AgCuAl₂Te₄ (I4̄2m) was studied in GAM, where its formation energy from the elements equals 0.01 eV atom⁻¹.

magnesium selenide (MgSe) (P4<sub>2</sub>/mnm) was studied in WC, where its formation energy from the elements equals -1.20 eV atom⁻¹. In experiments on MgSe (phase not stated), the formation enthalpy is -65.2 kcal/mol, or -1.41 eV/atom (298 K).

Within MACE-MPA-0 (machine-learned potential), PbFe<sub>3</sub>Sb<sub>2</sub> (P-6m2) is found to have a formation energy from the elements of 0.18 eV atom⁻¹.

CaCu2AlS4 (I-42m) was studied in r²SCAN, where its formation energy from the elements equals -1.11 eV atom⁻¹.

Pd<sub>5</sub>FePt<sub>2</sub> (I4/mmm) was studied in PBEsol, where its formation energy from the elements equals -0.06 eV atom⁻¹.

NbNi2 (Immm) was studied in SOGGA, where its formation energy from the elements equals -0.26 eV atom⁻¹.

SnGe<sub>7</sub> (I-42m) was studied in WC (remark: doubtful: it includes the strain energy of another functional's geometry), where its formation energy from the elements equals 0.02 eV atom⁻¹.

Mo<sub>3</sub>WN<sub>4</sub> (P-3m1) was studied in PBEsol, where its formation energy from the elements equals -0.53 eV atom⁻¹.

Within r²SCAN+rVV10, VHf<sub>2</sub>SSe<sub>5</sub> (P3m1) is found to have a formation energy from the elements of -1.33 eV atom⁻¹.

Zr<sub>2</sub>TeSe<sub>6</sub> (C2/m) was studied in OFR2 (remark: doubtful: it includes the strain energy of another functional's geometry), where its formation energy from the elements equals -0.96 eV atom⁻¹.

InLa<sub>2</sub>Ge (P4/mmm) was studied in r²SCAN, where its formation energy from the elements equals -0.73 eV atom⁻¹.

Within LDA, AlRhTiMg (F-43m) is found to have a formation energy from the elements of -0.58 eV atom⁻¹.

Ac4N2O2BrCl (C222) was studied in r²SCAN, where its formation energy from the elements equals -2.56 eV atom⁻¹.

Within r²SCAN+D3(BJ), H<sub>2</sub>P<sub>2</sub>ZrO<sub>6</sub> (P-3m1) is found to have a formation energy from the elements of -2.32 eV atom⁻¹.

Within MS-PBEl, InNi<sub>2</sub>PdSb (P3m1) is found to have a formation energy from the elements of -0.28 eV atom⁻¹.

Mo<sub>4</sub>W<sub>2</sub>TaTi (P4/mmm) was studied in PBEsol, where its formation energy from the elements equals -0.14 eV atom⁻¹.